Calculations on C trapped at a vacancy of N in tantalum nitride TaN (space group P-62m) with r2SCAN+rVV10 on rescaled r2SCAN geometries (remark: not checked against measurements; the lowest interstitial has a host atom off its site, which may take a high barrier to reach; in the undisturbed crystal it would dissolve less, bind to vacancies much more strongly and perhaps move faster) yield a log10 of the vacancies per host atom needed to trap half of the C (100 °C) of -60.0, a log10 of the vacancies per host atom needed to trap half of the C (400 °C) of -33.0 and a log10 of the vacancies per host atom needed to trap half of the C (800 °C) of -20.4.
With PBEsol on rescaled r2SCAN geometries, we obtain for C trapped at a vacancy of Nb in niobium nitride NbN (space group P-6m2) (remark: not checked against measurements) a log10 of the vacancies per host atom needed to trap half of the C (100 °C) of -29.2, a log10 of the vacancies per host atom needed to trap half of the C (400 °C) of -16.3 and a log10 of the vacancies per host atom needed to trap half of the C (800 °C) of -10.4.
With r2SCAN, we obtain for C trapped at a vacancy of N in molybdenum nitride MoN (space group Pnma) (remark: not checked against measurements) a log10 of the vacancies per host atom needed to trap half of the C (100 °C) of -60.0, a log10 of the vacancies per host atom needed to trap half of the C (400 °C) of -33.1 and a log10 of the vacancies per host atom needed to trap half of the C (800 °C) of -20.6.